| formula | case | functional | closest Sc-Rh approach [Å] | Bader charge of the Sc solute [e] | additional expansion perpendicular to the boundary plane vs. the clean boundary [Å] |
|---|---|---|---|---|---|
| scandium at the Σ5 [001](210) symmetrical tilt grain boundary in fcc rhodium | substituting for Rh, 1.24 solute atoms per nm² | r2SCAN | 2.82 | 1.63 | 0.05 |